DFT results

| crystal | system | method | remark | thermochemical threshold at 0 K [eV] |
|---|---|---|---|---|
| gas-phase ion-pair formation e⁻ + Ru(chd)(CO)3 → Ru(CO)3⁻ + chd⁺ + e⁻ | chd: 1,3-cyclohexadiene | B2GP-PLYP-D3(BJ)//ωB97X-D3(BJ) | not checked against measurements | 9.02 |